We ran TASK on substitutional nitrogen (N_O) near the interface in an amorphous SiO$_2$-on-InGaZnO$_4$ stack, both layers amorphous (interface 1, depth 0.8 Å into a-InGaZnO$_4$, CN(Ga) = 1, CN(In) = 1, CN(Si) = 1) (remark: one site in one model; a metastable level in HSE06; the glass itself may hold the carrier; includes a wider rearrangement of the stack; not converged with the cell's size; the same calculation in HSE06 missed its lab check) and found that its Fermi level above the amorphous InGaZnO$_4$ VBM at which charge states +3 and +2 have equal formation energy is 2.06 eV and its Fermi level above the amorphous InGaZnO$_4$ VBM at which charge states +2 and +1 have equal formation energy is 0.57 eV.